- amorphous Al<sub>2</sub>O<sub>3</sub> with 7.2 OH groups/nm², surface O atom (bonded to H and 2 Al; donating an H bond to O; 2.5 Å below the adsorbate-free surface's top heavy atom) beside intact adsorbed Si2Cl6, surface concentration Γ = 0.90 nm⁻²: r2SCAN ΔSCF on r2SCAN+rVV10 geometries (remark: its lab check passed, but had no case like this; one small patch, and a learned potential made the glass; the surface is metastable, as it has a lower form; a bond of the surface opens) O 1s XPS peak position on a binding-energy scale zeroed at the adsorbate-free surface's vacuum level and calibrated with one measured line 537.86 eV, O 1s CLS relative to the substrate component 1.83 eV, O 1s CLS in the initial-state approximation, relative to the substrate peak 1.36 eV, O 1s XPS shift due to final-state effects, measured from the substrate's own peak 0.47 eV
- hydroxylated α-cristobalite SiO<sub>2</sub>(101) (single silanols, 4.9 OH/nm²), surface O atom (bonded to Si, and to Hf of the adsorbate; 0.4 Å below the adsorbate-free surface's top heavy atom) beside the adsorbed product of the step O-Hf(OiPr)3* + H2O → O-Hf(OH)(OiPr)2* + iPrOH (earlier: Hf(OiPr)4 monomer binds at O-H and loses OiPr as iPrOH), surface concentration Γ = 0.61 nm⁻²: PBEsol ΔSCF on r2SCAN+rVV10 geometries (remark: its lab check passed, but had no case like this; the product may have lower forms) O 1s XPS peak position on a binding-energy scale zeroed at the adsorbate-free surface's vacuum level and calibrated with one measured line 536.99 eV, O 1s CLS relative to the substrate component -0.95 eV
- amorphous HfO<sub>2</sub> film with TiN(001) top and bottom electrodes and 5.2 × 10¹⁴ cm⁻² of extra oxygen, O atom (bonded to 1 B at 1.38 Å and 2 Hf at 2.15 to 2.26 Å; bonded to the added B; 3.5 Å into the amorphous HfO2 from the electrode's outer plane) at interstitial B (2.4 Å into the amorphous HfO2 from the electrode's outer plane) in a stack: PBEsol ΔSCF on r2SCAN geometries (remark: atoms' shifts narrowly missed their lab check; one small model of the interface; the stack has a lower, rebuilt form; includes a wider rearrangement of the stack; the oxide's binding energies are probably too high) binding energy of the oxygen 1s core level from the Fermi energy, calibrated using one experimental line 531.47 eV
- amorphous HfO<sub>2</sub> with 6.7 OH groups/nm², surface O atom (bonded to 3 Hf; 3.9 Å below the adsorbate-free surface's top heavy atom) beside intact adsorbed TaCl5, surface concentration Γ = 0.84 nm⁻²: r2SCAN ΔSCF on r2SCAN+rVV10 geometries (remark: its lab check passed, but had no case like this; one small patch, and a learned potential made the glass; a bond of the surface opens) O 1s XPS peak position on a binding-energy scale zeroed at the adsorbate-free surface's vacuum level and calibrated with one measured line 534.20 eV, O 1s CLS relative to the substrate component -0.15 eV, O 1s CLS in the initial-state approximation, relative to the substrate peak -0.21 eV, O 1s XPS shift due to final-state effects, measured from the substrate's own peak 0.06 eV
- amorphous InGaZnO<sub>4</sub> with 6.9 OH groups/nm², surface O atom (bonded to Ga, and to Si of the adsorbate; 1.0 Å below the adsorbate-free surface's top heavy atom) beside reacted SiCl4 (split into Cl3Si (on O) and Cl (on Ga)), surface concentration Γ = 0.86 nm⁻²: PBEsol ΔSCF on r2SCAN+rVV10 geometries (remark: its lab check passed, but had no case like this; one small patch, and a learned potential made the glass; the surface is metastable, as it has a lower form; other products may be lower) O 1s XPS peak position on a binding-energy scale zeroed at the adsorbate-free surface's vacuum level and calibrated with one measured line 536.27 eV, O 1s CLS relative to the substrate component 1.62 eV
- bare cubic TaN(100), distorted, O atom (bonded to H and C, and to Ta of the surface; donating an H bond to O) of intact adsorbed acetylacetone (enol), coverage 0.65 per nm²: r2SCAN ΔSCF on r2SCAN+rVV10 geometries (remark: its lab check passed, but had no case like this; the thin slab distorts; the surface is metastable, as it has a lower form; the slab is probably too thin, so it may be 0.4 eV off; at best metastable, as a reacted form is lower) binding energy E<sub>b</sub> of the oxygen 1s level with respect to the Fermi energy after calibration to one experimental line 533.15 eV
- clean monoclinic ZrO<sub>2</sub>(-111) surface, surface O atom (bonded to N of the adsorbate; 2.7 Å above the adsorbate-free surface's top heavy atom) beside reacted NF3 (split into NO (with O from the slab, with no bond to the surface) and 3 × F (on Zr)), surface concentration Γ = 0.75 nm⁻²: PBEsol ΔSCF on r2SCAN+rVV10 geometries (remark: its lab check passed, but had no case like this; other products may be lower; less sure, as electrons probably drifted into a level that the hole pulls down; functionals disagree widely) O 1s XPS peak position on a binding-energy scale zeroed at the adsorbate-free surface's vacuum level and calibrated with one measured line 541.55 eV, O 1s CLS relative to the substrate component 6.21 eV
- pristine tungsten (110) substrate, O atom (in C8H8O2Ru; bonded to C, and to W of the surface; one of 2 alike) of reacted tricarbonyl(1,3-cyclohexadiene)ruthenium (split into C8H8O2Ru (on W) and CO (on W)), surface concentration Γ = 0.88 nm⁻²: r2SCAN ΔSCF on r2SCAN+rVV10 geometries (remark: its lab check passed, but had no case like this; other products may be lower) binding energy E<sub>b</sub> of the oxygen 1s level with respect to the Fermi energy after calibration to one experimental line 530.69 eV
- Si0.5Ge0.5(100)-(2×1), with one H on each dimer atom, O atom (in O3Ru; bonded to Ru, and to Si of the surface) of reacted RuO4 (split into O3Ru (on Ge and Si) and O (on Si)), coverage 0.82 per nm²: PBEsol ΔSCF on r2SCAN+rVV10 geometries (remark: its lab check passed, but had no case like this; one random arrangement of the alloy; other products may be lower) O 1s XPS peak position on a binding-energy scale zeroed at the adsorbate-free surface's vacuum level and calibrated with one measured line 535.26 eV